With optB88-vdW, we obtain for rhombohedral Mg2Zn2Te3Se [R3m] (remark: doubtful: it includes the strain energy of another functional's geometry) a formation energy per atom of -0.72 eV/atom.
Calculations on orthorhombic TaMo2 [Fmmm] with MACE-MPA-0 (machine-learned potential) yield a formation energy per atom of -0.10 eV/atom.
With PBEsol, we obtain for Mg2CdZn3O6 [P31m] a formation energy per atom of -1.78 eV/atom.
Calculations on tetragonal BaFeCoAs2 [I-4m2] with MACE-MPA-0 (machine-learned potential) yield a formation energy per atom of -0.58 eV/atom.
Calculations on Hf2TiZr3N4 [Cm] with PBE (remark: doubtful: it includes the strain energy of another functional's geometry) yield a formation energy per atom of -1.34 eV/atom.
With r2SCAN+rVV10, we obtain for Na2BaMgP2O8 [P-3] (remark: doubtful: it includes the strain energy of another functional's geometry) a formation energy per atom of -2.90 eV/atom.
Experimentally, CuSO4 (chalcocyanite, Pnma) has a formation enthalpy of -184.36 kcal/mol. With MACE-MPA-0 (machine-learned potential), we obtain for orthorhombic CuSO4 [Cmcm] a formation energy per atom of -1.20 eV/atom.
With PBEsol+D3(BJ), we obtain for Cs3Mg3Br7Cl2 [C2/m] a formation energy per atom of -2.15 eV/atom.
With PBEsol, we obtain for orthorhombic Ag4Cu4ZnCd3 [Pmm2] a formation energy per atom of 0.08 eV/atom.
With revTPSS, we obtain for orthorhombic Ga3Al2AsSb4 [Imm2] a formation energy per atom of -0.11 eV/atom.
With PBEsol, we obtain for orthorhombic Sc3RuIr2P3 [Amm2] a formation energy per atom of -1.27 eV/atom.
With r2SCAN+D4, we obtain for monoclinic AsPS3 [P21/c] (remark: doubtful: it includes the strain energy of another functional's geometry) a formation energy per atom of -0.24 eV/atom.
With PET-OMat-S (machine-learned potential), we obtain for tetragonal RuFe2Ni [P4/mmm] a formation energy per atom of 0.13 eV/atom.
With PBE, we obtain for trigonal ZrV2CN2 [P3m1] (remark: doubtful: it includes the strain energy of another functional's geometry) a formation energy per atom of -0.94 eV/atom.
With MACE-MPA-0 (machine-learned potential), we obtain for monoclinic Sc3HfZr2FeTe2 [Pm] a formation energy per atom of -0.58 eV/atom.
Calculations on rhombohedral Li2MgMn3O8 [R-3m] with PBE yield a formation energy per atom of -2.01 eV/atom.